| Formula | Case | Method | Remark | Zr 3d5/2 binding energy (referenced to the vacuum level of the adsorbate-free surface, calibrated to one measured line) [eV] |
|---|---|---|---|---|
| clean (-111)-oriented monoclinic ZrO2 surface | surface Zr atom (bonded to 6 O, and to Cl of the adsorbate; 1.3 Å below the adsorbate-free surface's top heavy atom; one of 4 alike) beside reacted SiMeCl3 (split into CH3Cl2Si (on O and Zr) and Cl (on Zr)), areal coverage of 0.75 per square nanometer | HSE06 ΔSCF on r2SCAN+rVV10 geometries | its lab check passed, but had no case like this; its calibration, in a metal, may not carry over; other products may be lower; less sure for a transition metal in a compound | 186.85 |
| Si(111), with one F on each top Si atom | Zr atom (in Cl3Zr; bonded to 3 Cl, and to 2 F of the surface) of reacted ZrCl4 (split into Cl3FZr (with F from the slab, on F) and Cl (on Si)), coverage 0.87 per nm² | PBEsol ΔSCF on r2SCAN+rVV10 geometries | its lab check passed, but had no case like this; an idealized termination; its calibration, in a metal, may not carry over; other products may be lower; less sure, as electrons probably drifted into a level that the hole pulls down; less sure for a transition metal in a compound | 188.33 |